First-principles data

Task: estimate the rev-vdW-DF2//r²SCAN+rVV10 result for the initially clean α-Al$_{2}$O$_{3}$(1$\bar{1}$02) surface after adsorption of 1.6 HF molecules per nm² (1.22 nm² cell).
Answer: ΔV$_{vac}$ relative to the unmodified surface, referenced to the bulk-like potential in the slab interior 0.55 eV

Task: estimate the r²SCAN+rVV10 result for S-adsorbed Si(100) (θ = 13.5 S/nm², clean starting surface: p(2×2), buckled dimers) (1.18 nm² cell) (remark: a rebuilt layer, which a real surface needn't reach; this method missed its lab check on level shifts).
Answer: ΔV$_{vac}$ relative to the unmodified surface, referenced to the bulk-like potential in the slab interior 0.28 eV